First-principles data

Compound  Space group  Case  Theory  Remark  Result  observed
CoPd3  P63/mmc  at 4 GPa  EAM (force field)  -  ΔH relative to P4/mmm -44.22 meV/atom  -
Ga<sub>2</sub>Al<sub>2</sub>SbAs<sub>3</sub>  Amm2  -0.75% strain applied along the [010] axis  BLYP+D3(BJ)  -  computed band gap 0.46 eV  -
3R-MoSe2  R3m  -  GLLB-SC  -  m<sub>e</sub>* 0.61 m_0  MoSe2 (P63/mmc): electron mass 0.8 m_e (monolayer)
WTeO<sub>6</sub>  P4/mmm  -  DFT-PBEsol  doubtful  ⟨ε<sub>∞</sub>⟩ 5.590; static refractive index n(0) averaged over directions 2.364  -
ScInN<sub>2</sub> (scandium indium nitride)  P3m1  -  DFT-PBEsol  -  m<sub>e</sub>* 0.20 m_0  -
intermetallic RuRhGa<sub>2</sub>  P4/mmm  -  PET-OMat-S (machine-learned potential)  -  VRH shear modulus G 83.65 GPa; Young's modulus (Voigt–Reuss–Hill average) 218.7 GPa; c<sub>11</sub> 298.2 GPa; c<sub>12</sub> 136.8 GPa; c<sub>13</sub> 133.2 GPa; c<sub>33</sub> 301.2 GPa  -
Ga<sub>3</sub>AlIn<sub>2</sub>N<sub>6</sub> (gallium aluminum indium nitride)  P31m  -  SevenNet-l3i5 (machine-learned potential)  -  V/N 12.9 A^3/atom  -
Hf3Zr3Ge2O16  C2  -  LAK  doubtful: it includes the strain energy of another functional's geometry  formation energy -3.39 eV atom⁻¹  -